First-principles data

amorphous In-Ga-Zn oxide (In:Ga:Zn = 4:2:3), O atom (neighbours Zn at 2.01 Å (which has 5 O), In at 2.11 Å (5 O), In at 2.12 Å (5 O), Ga at 2.15 Å (5 O); 2.77 Å from the defect) at an O vacancy (charge +2; the missing O was bonded to 2 In and 1 Ga; nearest metals In at 2.3 Å, In at 2.3 Å, Ga at 2.4 Å, Zn at 2.6 Å and Zn at 3.4 Å), 1 eV broadening, energy scale calibrated to ZnO's measured peak
functional: r2SCAN with a full core hole
remark: such values missed their lab check; a learned potential made the glass
O K-edge absorption onset at a cross section of 0.25 Mb: 531.68 eV
centre of gravity of the oxygen K-edge X-ray absorption spectrum over 528–548 eV: 538.62 eV
photon energy of the 1st of 4 absorption maxima at the oxygen K edge: 533.3 eV
energy of the 2nd of 4 maxima in the oxygen K-edge X-ray absorption spectrum: 536.3 eV
O K-edge XANES peak position (peak 3 of 4): 539.0 eV
energy of the 4th of 4 peaks in the oxygen K-edge X-ray absorption spectrum: 543.7 eV

Pca2₁ Hf0.5Zr0.5O2 with 6.25% Ba on cation sites, compensated by vacancies on 3.12% of O sites, (001) film at 0% biaxial strain, one quasi-random Hf15Zr15Ba2O62 cell
functional: DFT-LDA
remark: not checked against measurements
lattice constant a: 5.240 angstrom
cell length b: 4.992 angstrom
c-axis length: 5.069 angstrom

sapphire (alumina), Si–Si defect pair (Si(Al)–Si(Al)), charge -1, spin 1/2, about C3 symmetry, nucleus: O with 1 Si at 1.79 Å and 3 Al at 1.85 to 2.03 Å, 1.79 Å from the atom with the most spin, mean of 3 alike
functional: hybrid DFT (HSE06)
remark: this charge is never the stable one
¹⁷O isotropic hyperfine coupling constant: -68.9 MHz
A_dip(¹⁷O) (A∥ = A_iso + 2A_dip): -11.3 MHz
¹⁷O quadrupole coupling constant: 1.91 MHz
asymmetry of the EFG tensor: 0.44
atomic spin population (Voronoi partitioning): 0.070 electrons
l = 0 projected spin population in the atom's PAW sphere: 0.008 electrons

HZO (HfZrO4) in Pc, Sb incorporated on the Hf sublattice, net spin 1 μB at charge 0 and 0 μB at charge -1
functional: DFT (r2SCAN)
remark: one charge is never the lowest (negative U)
ΔQ in the one-dimensional configuration coordinate diagram (0/-1): 2.03 amu^½ Å
largest single-atom relaxation between charge states 0 and -1: 0.19 angstrom

SiO2 on (001) silicon, O atom (bonded to 2 Si at 1.60 to 1.67 Å with an angle of 156°; 3.5 Å from the defect's centre; 0.4 Å into the amorphous SiO2 from the interface) at a Si dangling bond (backed by three Si) (charge -1; 0.5 Å into the Si from the interface) in a stack
functional: hybrid DFT (HSE06)
remark: one small model of the interface
oxygen partial atomic charge (IAO scheme, ground state): -0.91 e

the reaction MoH2(EtCp)2* → MoH(EtCp)2* + H* on Mo(110) precovered with 9.1 O per nm², 1.75 nm² cell
functional: harmonic transition-state theory on optB88-vdW//rev-vdW-DF2
remark: the same calculation in rev-vdW-DF2 missed its lab check on clean surfaces' barriers; may be too fast, as any rise to the separated fragments isn't counted
log10 γ (reaction probability per gas-phase collision with the surface, no blocking by the layer, 300 °C): 0.0

titanium disilicide (TiSi2) in P6222, mode I cleavage on (01-12), C40 structure, cut between atomic planes 0.44 Å apart, with 1 Si per cell outermost on one side and 2 Si per cell on the other
functional: DFT (r2SCAN)
remark: r2SCAN probably overstates the clean faces' magnetism
maximum local magnetic moment at a rigid opening of 1.4 Å: 0.53 Bohr magnetons
maximum local magnetic moment at a rigid opening of 1.9 Å: 0.66 Bohr magnetons
maximum local magnetic moment at a rigid opening of 2.6 Å: 0.73 Bohr magnetons
maximum local magnetic moment at a rigid opening of 3.6 Å: 0.74 Bohr magnetons
max. atomic magnetic moment (rigid cleavage, fully separated): 0.74 Bohr magnetons

interstitially incorporated Hf in amorphous Ru70Ta30, relaxed from the largest voids, mean over sites
functional: DFT (r2SCAN)
remark: a learned potential made the glass
Bader charge of Hf at the transition state of the easiest hop: 1.41 e
Bader atomic volume of Hf at the saddle point of the lowest-barrier jump: 12.7 Å³
local magnetic moment of Hf at the transition state of the lowest-barrier jump: 0 Bohr magnetons
minimum Hf–neighbour separation at the saddle point of the most facile hop: 2.53 angstrom

β-gallium oxide in C2/m, Li–Ti defect pair (Li(Ga)–Ti(Ga)), in its lowest form at each charge
functional: DFT (r2SCAN)
remark: not checked against measurements
relaxation volume ΔV_rel of the +1 charge state, Fermi energy at the valence band edge: 4.3 Å³
Ω_rel for q = +1 with E_F at the conduction-band minimum: 11.5 Å³

a free-standing (001) film of 6 cation layers cut from monoclinic (P21/c) HfO2, 2×1 cell, bare, doped with 1 La for Hf and 1 F for O per 53 Å² cell, dopants in the outermost cation layer
functional: PBEsol on r2SCAN+rVV10 geometries
remark: not checked against measurements
solution energy of La taking up hexagonal La2O3 and HF and giving off monoclinic HfO2 and H2O: -2.709 eV per La
doping-induced shift of the dopant-side vacuum level relative to the far-side vacuum level: -1.00 eV

polar orthorhombic (Pca21) HfO2 with Ho on 12.5% of the cation sites and compensating vacancies on 3.12% of the O sites, stress-free, one quasi-random Hf28Ho4O62 cell, uniform polarization reversal with the polar and spacer layers swapping roles
functional: HSE06 on r2SCAN+rVV10 geometries
remark: 4f levels left out
calculated bandgap (at the transition state): 5.54 eV

c-boron nitride, vanadium incorporated on the B sublattice, charge -1, spin 3/2, about C3v symmetry, nucleus: N with 3 B at 1.50 Å and 1 V at 1.85 Å, 1.85 Å from the atom with the most spin
functional: hybrid DFT (HSE06)
smallest-magnitude principal value of the ¹⁴N hyperfine tensor: -0.85 MHz
intermediate-magnitude principal value of the ¹⁴N hyperfine tensor: -2.76 MHz
largest-magnitude principal component of the nitrogen-14 hyperfine interaction: -2.76 MHz
core polarisation term of the ¹⁴N isotropic HFCC: -0.13 MHz